DFT results

| Compound | Symmetry | Method | Bulk modulus [GPa] |
|---|---|---|---|
| tetragonal Ti2Y2GeSi | P4mm, No. 99 | PET-OMat-S (machine-learned potential) | 83 |
| Zn7S2Se2Te3 | R3m | Stillinger-Weber (force field) | 89 |
| tetragonal ZrSc5Ru2Pt4 intermetallic | I4/mmm, No. 139 | MACE-MPA-0 (machine-learned potential) | 140 |
| tetragonal AuK5O2S | P4/mmm, No. 123 | GGA-PBEsol | 28 |
| ZrPtGe | P63mc | PET-OMAD-S (machine-learned potential) | 148 |
| monoclinic Pt4Pd5Au3 intermetallic | Cm, No. 8 | EAM (force field) | 213 |
| tetragonal Pt5AlSn intermetallic | P4/mmm, No. 123 | HSE | 201 |
| rhombohedral niobium oxide NbO | R-3m, No. 166 | GGA-PBEsol | 275 |